DFT results

We ran r²SCAN on CaMg₂P₂ (space group #164) and found that its compression modulus is 61 GPa. We ran r2SCAN+rVV10 on Rb₃Mg₂HgBi₃ (space group #67) and found that its compression modulus is 20 GPa. When FeTiN₂ (space group #194) is calculated with r²SCAN, the compression modulus is 254 GPa. We ran r²SCAN on ScMoN₃ (space group #62) and found that its compression modulus is 253 GPa.